| Crystal | System | Theory | Remark | 2D stress along the axis of the metal–oxygen chains, tensile taken as positive [N/m] | σ_2D along the halogen-bridged axis (tensile > 0) [N/m] |
|---|---|---|---|---|---|
| an NbOI2-type monolayer of NbOI2 | at -2% strain along the halogen-bridged axis with the other axis held, relaxed from a polar start | DFT (r2SCAN) | not checked against measurements | -0.09 | -1.51 |